We ran GGA-PBE on a tetragonal ditungsten boride(101) slab (space group I4/mcm) (5.4 Å thick film) and found that its workfunction is 4.3 eV.

We ran GGA-PBE on an orthorhombic Si4 V1 W1(010) slab (space group Cmmm) (11.7 Å thick film) and found that its workfunction is 4.4 eV.

We ran GGA-PBEsol on the (100) surface of TiCrO4 (space group Pmn21) (7.3 Å film) and found that its workfunction is 5.4 eV.

We ran PW91 on a nickel(111) slab (8.0 Å thick film) and found that its workfunction is 5.1 eV. In experiments on it, the work function is 5.2 eV ((111) face).

When the (10-10) surface of TaN (space group P63/mmc) (10.0 Å film) is calculated with GGA-PBEsol, the workfunction is 4.4 eV. Experiment gives TaN (phase not stated) a work function of 4.3 eV (film, approximate, gate metal).

We ran GGA-PBEsol on a tetragonal Co2 Sn1 Zn1(110) slab (space group P4/mmm) (4.3 Å thick film) and found that its workfunction is 4.5 eV.

When a thin (11-20)-oriented layer of dicalcium nitride (about 9 Å thick, with barium in place of the outermost calcium) is calculated with r²SCAN, the workfunction is 2.0 eV.

When an orthorhombic Ni1 Pd1 Si2(010) slab (space group Pmn21) (5.4 Å thick film) is calculated with GGA-PBE, the workfunction is 4.9 eV.

We ran GGA-PBEsol on the (001) surface of HfTa2C3 (space group Cmcm) (6.7 Å film) and found that its workfunction is 3.4 eV.

When a rutile vanadium dioxide(001) slab (space group P42/mnm) (5.7 Å thick film) is calculated with GGA-PBE, the workfunction is 4.9 eV. In experiments on VO2 (P21/c), the work function is 4.81 eV.

When a cubic Co1 Mo1 Ta2(110) slab (space group Fm-3m) (8.9 Å thick film) is calculated with GGA-PBE, the workfunction is 4.6 eV.

When an alpha-tungsten disilicide(110) slab (9.1 Å thick film) is calculated with GGA-PBEsol, the workfunction is 4.4 eV. When WSi2 (I4/mmm) is measured, the work function is 4.62 eV.